Q: What does DD-PBE0 on HSE06 geometries give for a complex of a Cu interstitial defect and Al on the Hf site (Cu$_{\mathrm{i}}$–Al$_{\mathrm{Hf}}$) in monoclinic hafnia (space group P2$_{1}$/c, monoclinic) (charge +3, spin 1/2, about C1 symmetry, nucleus: Hf with 7 O at 2.01 to 2.31 Å, 2.14 Å from the atom with the most spin)?
A: The N↑ − N↓ in the atom's Voronoi cell is -0.012 electrons.

Q: What does HSE06 give for a complex of Ti on the Si site and Cl on the C site (Ti$_{\mathrm{Si}}$–Cl$_{\mathrm{C}}$) in 4H-silicon carbide (4H polytype, charge -1, spin 1, on the quasi-cubic site of C and the quasi-cubic site of Si, about Cs symmetry, nucleus: Ti with 4 C at 2.05 to 2.47 Å and 1 Cl at 2.37 Å, part of the defect and with the most spin)?
A: The N↑ − N↓ in the atom's Voronoi cell is 1.296 electrons, the integrated s spin density inside the atomic PAW sphere is 0.010 electrons, the p-orbital spin population in the atom's PAW sphere is 0.009 electrons and the d-projected spin magnetization within the atom's PAW sphere is 1.167 electrons.